r2SCAN ΔSCF on r2SCAN+rVV10 geometries run on OH-terminated amorphous InGaZnO₄ (6.9 OH nm⁻²), surface Ga atom (bonded to 4 O, and to F of the adsorbate; 1.5 Å below the adsorbate-free surface's top heavy atom) beside reacted F2 (split into F (on Ga and Zn) and F (on Ga)), coverage 0.86 × 10¹⁴ cm⁻² (remark: its lab check passed, but had no case like this; one small patch, and a learned potential made the glass; the surface is metastable, as it has a lower form; other products may be lower) finished: Ga 2p3/2 core-level shift with respect to the substrate line = 0.88 eV, initial-state contribution to the substrate-referenced gallium 2p3/2 binding-energy shift = 0.36 eV, Ga 2p3/2 XPS shift due to final-state effects, measured from the substrate's own peak = 0.52 eV